DFT results

Crystal & Space group & Case & Method & Formation energy [eV] \\
\hline
Hf$_3$As$_2$S$_3$ & No. 189 & As$_\text{S}^{0}$, 24-atom cell, from the pure elements & DFT (r2SCAN) & 2.3 \\
TiP$_2$S$_6$ & No. 43 & P$_\text{S}^{0}$ (site 2 of 3), 36-atom cell, from the pure elements & PET-OMat-S (machine-learned potential) & 2.0 \\
GeSi3O8 & P2/m & neutral Si vacancy (site 2 of 2), 48-atom cell, from the pure elements & SevenNet-l3i5 (machine-learned potential) & 13.9 \\
CoAgAl2 & P4/mmm & neutral Co vacancy, 32-atom cell, from the pure elements & SevenNet-l3i5 (machine-learned potential) & 1.2 \\